DFT results

PBE0@PBE run on cubic Rb2Te finished: computed bandgap energy = 3.4 eV; vs measured: Rb2Te (phase not stated): band gap 3.3 eV